DFT results

* Ba2Cd2P2O11Te (P2_1/c): DFT-HSE06 theoretical direct band gap 5.31 eV
* (110)-oriented AlNiCa2O5 surface (Ima2): DFT-r2SCAN r2SCAN molecular adsorption energy of H2 -0.12 eV
* (171)-oriented CuZr2Ge4 surface (Cmcm): the study of adsorption in HSE06 (starting from r²SCAN's structures) ΔE_ads(OH) at the HSE06 level -1.26 eV
* Ti2V2C3 (C2/m): DFT-PBEsol density ρ 5.25 g/cc, energy relative to the most stable decomposition products -11 meV atom⁻¹, density of states at the Fermi level 0.39 per eV per atom
* Ga9Co2Sc3 (Immm): DFT-r2SCAN B_0 105 GPa
* Al2K2Sb2O7 (P-3m1): DFT-r2SCAN shear modulus G 27 GPa, Young's modulus 69 GPa
* Cu4SmP2 (P4_2/mnm): DFT-r2SCAN mean atomic volume 14 Å^3/atom
* (101)-oriented VRbO3 surface (Pbcm): r²SCAN+rVV10 (remark: perhaps lowered by a distortion) E_surf 0.5 J/m^2
* InCdAgS3 (Cc), no spin: DFT-r2SCAN ΔH_f -0.6 eV/atom
* double perovskite IrYBa2O6, neutral vacant O site, O-rich: DFT-r2SCAN formation enthalpy 4.1 eV
* Zr3Al (P63/mmc), (10-10) surface: DFT-r2SCAN E_surf 1.9 J/m^2
* AlInS3 (P6_1), neutral vacant Al site, Al-rich: DFT-r2SCAN formation enthalpy 5.6 eV
* TiGeSi (C2/c): DFT-r2SCAN B_0 135 GPa
* ZrBi24Sb7Se48 (P1): r²SCAN+rVV10 ΔH_f -0.4 eV/atom
* (011)-oriented weberite-type AlZnAg2F7 surface: r²SCAN+rVV10 (remark: from the mean of two faces 0.5 eV apart) semilocal EA 5.36 eV, ionization energy (IE) calculated with a semilocal XC functional 7.52 eV
* (0001)-oriented rhombohedral Al4C3 surface (R-3m): band alignment in G0W0 (on r²SCAN's bands) ionization energy (G0W0) 5.00 eV, G0W0 electron affinity of the most stable surface 2.60 eV
* Cu2MgSnTe4 (I-42m), face: (0 0 1): r²SCAN+rVV10, with faces that a learned potential relaxed and DFT didn't nanoparticle formation energy ΔE_f at a size of 5 nm, using slab models relaxed only with a machine-learned interatomic potential -0.241 eV/atom
* (0001)-oriented α-GaGeTe surface: r²SCAN+D4 VBM depth below vacuum 5.2 eV
* ordered Cd0.75Zn0.25O (Pmn2_1), neutral vacant O site: DFT-r2SCAN net magnetic moment of the vacancy supercell relative to the pristine supercell 0.00 μB
* (103)-oriented In4LaBa3 surface (P4/mmm): DFT-r2SCAN E_surf 0.6 J/m^2
* K3AuI6 (P21/c): DFT-HSE06 theoretical direct band gap 1.61 eV, theoretical E_g (with SOC) 1.31 eV
* MoIn8Mg7F40 (P-1): r²SCAN0 (remark: the magnetic order is undecided) maximum atomic magnetic moment μ_max 1.69 μB, J_s 0.05 T
* (001)-oriented CuZrSiAs surface (P4/nmm): RPBE H adsorption energy (RPBE) -0.40 eV, CH3 adsorption energy (RPBE) 0.47 eV, RPBE adsorption energy difference ΔE_H − ΔE_CH3 -0.86 eV
* Ag8Ta3Nb4AsO24 (I4/mmm): DFT-HSE06 mean atomic volume 12 Å^3/atom